Simulation summary

Experiment gives Si3N4 (amorphous) a static permittivity of 7.5 (298 K). DFT (PBE) gives willemite-II Si3N4 (I-43d) a static permittivity of 9. When unstrained AlP (F-43m) is measured, the static permittivity is 9.8 (300 K). DFT (PBEsol) gives wurtzite AlP (P6_3mc) (+2% biaxial strain in the (0001) plane, other dimensions held) a static permittivity of 11. DFT (PBEsol) predicts that TiGeO4 (P2_1/c) (-1.5% uniaxial strain along [100]) (remark: doubtful) has a static permittivity of 160. DFT (PBE) predicts that Na3Cl2I (P-3m1) (+2.4% biaxial strain in the (0001) plane) has a static permittivity of 8.